Computed values

Within DFT (PBEsol), orthorhombic Ge1 Ni2 Si1 (Pmc2_1) is found to have an average volume per atom of 12 A^3/atom.
trigonal C4 Mo1 Si3 (P3m1) was studied in DFT (PBEsol), where its frequency of the lowest Γ-point optical mode (negative values denote imaginary frequencies) equals 113.1 cm-1.